Compound & Case & Functional & Remark & Binding energy of the Rh 3d5/2 photoemission line (zero at the Fermi level, calibrated using one measured line) [eV] & ΔBE(Rh 3d5/2) vs. the substrate peak [eV] & Rh 3d5/2 BE shift from the substrate line (initial-state part only) [eV] & Rh 3d5/2 XPS shift due to final-state effects, measured from the substrate's own peak [eV] \\
\hline
Rh(111) (clean surface) & surface Rh atom (bonded to 9 Rh, and to S of the adsorbate; 0.1 Å above the adsorbate-free surface's top heavy atom) beside intact adsorbed COS, surface coverage 1.01 nm⁻² & r2SCAN ΔSCF on r2SCAN+rVV10 geometries & its lab check passed, but had no case like this; at best metastable, as a reacted form is lower & 307.03 & -0.19 & -0.35 & 0.16 \\